DFT results

Calculations on a surface O atom (bonded to 2 Hf; accepting an H bond from N; 0.1 Å below the adsorbate-free surface's top heavy atom) beside reacted Zr(NMe2)4 (turned into C8H26N4Zr (with H2 from the slab, on O)) on hydroxylated monoclinic HfO₂(001) surface (7.6 bridging OH/nm²) (coverage 0.95 per nm²) with r2SCAN ΔSCF on r2SCAN+rVV10 geometries (remark: its lab check passed, but had no case like this; other products may be lower) yield a BE(O 1s) relative to E_vac of the surface prior to adsorption (single-line experimental calibration) of 534.17 eV, an O 1s chemical shift referenced to the substrate's own O 1s line of -1.14 eV, an initial-state contribution to the O 1s core-level shift relative to the substrate peak of -1.12 eV and a final-state term of ΔEB(O 1s) relative to the substrate peak of -0.02 eV.